trigonal ordered PbSn2S1.5Se1.5 [No. 164] by HSE06 (remark: doubtful: it includes the strain energy of another functional's geometry) => formation energy -0.43 eV per atom
YNbO4 [I41/amd] by BEEF-vdW (remark: doubtful: it includes the strain energy of another functional's geometry) => formation energy -3.19 eV per atom